Calculated properties

r2SCAN+rVV10 predicts that Gd-substituted polar orthorhombic ZrO2 with Gd on 12.5% of cation sites and 3.12% of the O sites vacant to compensate it (film orientation (001), +2% biaxial strain, Zr28Gd4O62 simulation cell, one quasi-random structure) (remark: not checked against measurements; a more distorted form of the stress-free polar phase is lower) has an a-axis lattice parameter of 5.399 angstrom, a unit-cell dimension along the b axis of 5.212 angstrom and a unit-cell dimension along the c axis of 5.101 angstrom.